In2Ga2B4AsP7 in P1 (P1 order with 17% unlike pairs) was studied in PBEsol (remark: doubtful: a label or description may not fit the structure that was computed), where its energy relative to the P1 ordering with 32% unlike pairs equals 4.485 meV/atom.